Calculated properties

* NbWMo2 (space group F-43m, no. 216): PET-OMAD-S (machine-learned potential) (remark: without LO-TO splitting) highest zone-center phonon frequency 236 cm-1
* Ti2Rh2Co3Ni (space group Fmmm, no. 69), [001] axis strained by +2.4%, remaining dimensions unchanged: r2SCAN density of states within about 0.2 eV of the Fermi level 0.936 states/eV per atom, energy relative to the unstrained cell 7.346 meV/atom, uniaxial stress, positive in tension 7.848 GPa